{"compound": "C on Si's site with added H near the interface of SiO2 on the polar faces of 4H-SiC", "system": "3.2 Å into the 4H-SiC from interface 1, the Si face, (0001), of 4H-SiC against SiO2", "method": "hybrid DFT (HSE06)", "remark": "one site in one model; shallow levels aren't counted; the passivant doesn't stay bonded at the defect", "stable charge state q at EF = EV (4H-SiC) [e]": 1, "stable defect charge in the n-type limit (EF = E_CBM) of 4H-SiC [e]": -1}